| compound | symmetry | system | method | remark | result | experimental value |
|---|---|---|---|---|---|---|
| Si5GeN8 | Pm | - | r2SCAN | - | calculated largest energy gap near the Fermi level 4.514 eV; calculated E_LUMO − E_HOMO 4.514 eV | - |
| HfTiO4 (hafnium titanate) | Pmc2_1 | Ta on the Hf site, 1 of 4 replaced | HSE06 | doubtful: the run may have ended in a false, metastable or unconverged electronic or spin state | calculated largest energy gap near the Fermi level 4.319 eV; calculated E_LUMO − E_HOMO 0.000 eV; total spin magnetic moment of the cell 0.000 μB; largest local magnetic moment (spin contribution) 0.082 μB | HfTiO4 (orthorhombic, Pbcn): optical gap 3.42 eV (nanostructure, nanocrystalline sputtered film, allowed indirect transition, optical transmission) |
| WMoSeTe3 | Cm | - | LDA | - | calculated largest energy gap near the Fermi level 0.644 eV; calculated E_LUMO − E_HOMO 0.644 eV | - |
| In4AsPO10 | P1 | neutral In vacancy (site 4 of 4), 32-atom host supercell | HSEsol | - | calculated largest energy gap near the Fermi level 0.753 eV; calculated E_LUMO − E_HOMO 0.659 eV; total spin magnetic moment of the cell 1 μB; largest local magnetic moment (spin contribution) 0.088 μB | - |